crystal & space group & system & functional & result \\
\hline
rutile iridium oxide & - & oxygen-site fluorine, 1 in 16 & DFT-PBE & energy of substitution 0.3 eV \\
ordered Zr$_{0.5}$Ti$_{0.5}$Si & Pmc2$_1$ & - & DFT (LDA) & length of lattice vector a 3.672 angstrom; b 5.101 angstrom; length of lattice vector c 6.687 angstrom; mass per unit volume 5.177 g/cm^3; average distance from each atom to its closest neighbor 2.511 angstrom; minimum interatomic distance 2.406 angstrom \\